DFT results

[PBE0-D3(BJ)/SMD//B3LYP-D4] the aqueous oxidation of the Si-P bond of Si(OH)3-PH2 (a cluster model of phosphorus-doped silicon) by H2O2, 3 further explicit waters, etchant at 1 mol/L, an alternative to the lowest path found, multistep oxidation (remark: this method missed its lab check): Gibbs free energy barrier at 25 °C (largest rise from the reactants or any preceding minimum) = 91.3 kJ mol⁻¹
[HSE06] bixbyite In2O3, defect pair of O-site N and a vacant In site, In site with O coordination number 6 and average bond distance 2.19 Å, supercell moment 0 μB for charge +2, 1 μB for charge +1 (remark: it has rearranged away from the named sites; one charge is never the lowest (negative U); such energies were too low in their lab check): vertical optical ionization energy, electron to the conduction band, initial charge state +1 = 1.72 eV
[detailed balance with unit sticking on r2SCAN+rVV10//rev-vdW-DF2] cyclo[CH2CH2CH2CHCH]* on Al/Cu-terminated η2 CuAl (001) (cell axes b < c < a) (remark: the same calculation in rev-vdW-DF2 missed its lab check on binding energies): log10 k_des(200 °C) in s⁻¹ = 4.5, log10 k_des(300 °C) in s⁻¹ = 6.8, log10 k_des(400 °C) in s⁻¹ = 8.4
[HSE06] H at an interstitial site in amorphous In-Sn-Zn oxide (In:Sn:Zn = 4:1:1 at. ratio), sample mean (remark: a learned potential made the glass; not checked against measurements; the RPA puts such levels lower in energy; some of its traps are shallow in r2SCAN, and may ionise in a larger cell): CTL (+1/-1) depth from the CBM, most stable site at each charge = -0.99 eV